Simulation summary

Formula, Case, Functional, Remark, ¹⁷O isotropic hyperfine coupling constant [MHz], ¹⁷O HFC tensor principal value of least magnitude [MHz], Intermediate-magnitude ¹⁷O A-tensor principal component [MHz], Oxygen-17 principal hyperfine parameter A of largest magnitude [MHz]
am-InGaZnO4, "O atom (neighbours Ga at 1.83 Å (which has 3 O), Zn at 1.96 Å (4 O), In at 2.02 Å (5 O); 3.1 Å from the defect) at an O vacancy (charge +1; the missing O was bonded to 1 In, 1 Ga and 1 Zn; nearest metals Ga at 1.9 Å, Zn at 2.3 Å, In at 2.5 Å, Zn at 3.2 Å and In at 3.4 Å)", HSE06 on r2SCAN geometries, not checked against measurements; a learned potential made the glass; it may ionize in a larger cell; this form is never the stable one in HSE06, -62.8, -57.2, -57.6, -73.7
non-crystalline In-Ga oxide of metal composition In:Ga = 1:5, "O atom (neighbours Ga at 1.83 Å (which has 4 O), Ga at 1.90 Å (5 O), Ga at 1.94 Å (5 O); H at 2.26 Å; 2.26 Å from the defect) at interstitial H (charge 0; as H on metal; nearest metals Ga at 2.1 Å, Ga at 2.1 Å, Ga at 2.6 Å, Ga at 3.0 Å and Ga at 3.1 Å)", LAK on r2SCAN geometries, a learned potential made the glass; this form is never the stable one in HSE06, -33.2, -18.8, -19.1, -61.8
non-crystalline Ga-Zn oxide of metal composition Ga:Zn = 1:1, "O atom (neighbours Ga at 1.84 Å (which has 3 O), Ga at 1.84 Å (4 O), Zn at 1.98 Å (4 O); 2.98 Å from the defect) at an O vacancy (charge +1; the missing O was bonded to 1 Ga and 2 Zn; nearest metals Ga at 1.7 Å, Zn at 2.0 Å, Zn at 2.1 Å, Zn at 2.9 Å and Zn at 3.8 Å)", HSE06 on r2SCAN geometries, not checked against measurements; a learned potential made the glass; this form is never the stable one in HSE06, -52.3, -41.1, -41.5, -74.2
non-crystalline In-Zn oxide of metal composition In:Zn = 1:2, "O atom (neighbours Zn at 1.98 Å (which has 4 O), Zn at 2.02 Å (4 O), Zn at 2.12 Å (4 O), In at 2.15 Å (5 O); 2.67 Å from the defect) at an O vacancy holding two H (charge +1; as two H on metals; the missing O was bonded to 1 In and 3 Zn; nearest metals Zn at 1.7 Å, In at 1.9 Å, Zn at 2.2 Å, Zn at 2.7 Å and In at 3.2 Å)", HSE06 on r2SCAN geometries, a learned potential made the glass; this form is never the stable one in HSE06, -10.2, -1.1, -1.2, -28.5